When AlN (P63/mmc) is calculated with GW (G0W0 from PBE), the theoretical band gap is 6.07 eV. Experiment gives AlN (phase not stated) a band gap of 6.2 eV (298 K, second group's measurement, ±0.1 eV, optical absorption).
We ran r²SCAN on SrPbTi2O6 (I4mm) (in the BaSrTi2O6 lattice) (remark: doubtful) and found that its hole mass (harmonic mean over directions) is 1.087 m_e.
When Li2IrO3 (C2/m) is calculated with PBEsol, the volume is 12.7 Å³ per atom.
When CsRbMnCl4 (I4mm) (opposite spins on successive (101) layers) is calculated with PBE0, the net moment is 0.00 μB per atom.
We ran PBEsol on ScGa3O6 (Cm) and found that its mean distance from the Sc site to its 6 nearest neighbours is 2.097 Å.
When chalcopyrite CdSiAs2 (I-42d) is calculated with B3LYP, the theoretical band gap is 1.44 eV. In the lab, CdSiAs2 (I-42d) shows a band gap of 1.52 eV.
When MnSe (Fm-3m) is calculated with MACE-MPA-0 (machine-learned potential) (remark: not the ground state), the shear modulus (Hill average) is 30.15 GPa, the Young's modulus (Hill average) is 77.08 GPa, the elastic constant C11 is 109.7 GPa, the elastic constant C12 is 32.06 GPa, the elastic constant C44 is 25.43 GPa and the Poisson's ratio (Hill average) is 0.278.
We ran PET-MAD-S 1.6 (machine-learned potential) on BaCdBiF (P4/nmm) (-2% uniaxial strain along [001]) and found that its energy relative to the unstrained cell is 0.551 meV/atom and its uniaxial stress, positive in tension is -0.281 GPa.